{"compound": "tetragonal BaO2", "space_group": "I4/mmm", "method": "PBEsol", "maximum phonon frequency at Γ (simulation cell) [cm^-1]": 921.8}
{"compound": "orthorhombic OS2Sc2", "space_group": "Cmc21", "method": "optPBE-vdW", "calculated minimum direct band gap [eV]": 1.908}
{"compound": "orthorhombic BiF2S2Sb", "space_group": "Pmn21", "method": "r2SCAN+D3(BJ)-ATM+SOC", "electron effective mass [m₀]": 0.56}
{"compound": "ClI", "space_group": "P21/c", "method": "r2SCAN+D3(BJ)", "volume per atom [Å^3/atom]": 39.0}